First-principles data

We ran DFT-r2SCAN on PaAs2 (P4/nmm) and found that its r2SCAN plasma frequency is 3.78 eV, its line resistivity at 8 nm linewidth and 300 K (square cross-section, r2SCAN) is 40.3 μΩ·cm, its ρph(77 K) from Ziman's formula with r2SCAN is 6.09 μΩ·cm, its phonon-limited (1/ρ)(dρ/dT) at T = 300 K from r2SCAN is 0.349 % per K, its Drude momentum relaxation time at T = 300 K calculated with r²SCAN is 10.7 fs and its ρ_max/ρ_min over crystal directions in r2SCAN is 6.8. We ran DFT-r2SCAN on KRhAs (P4/nmm) and found that its r2SCAN plasma frequency is 2.90 eV, its line resistivity at 8 nm linewidth and 300 K (square cross-section, r2SCAN) is 42.4 μΩ·cm, its ρph(77 K) from Ziman's formula with r2SCAN is 6.88 μΩ·cm, its phonon-limited (1/ρ)(dρ/dT) at T = 300 K from r2SCAN is 0.36 % per K, its Drude momentum relaxation time at T = 300 K calculated with r²SCAN is 14.5 fs and its ρ_max/ρ_min over crystal directions in r2SCAN is 13.53.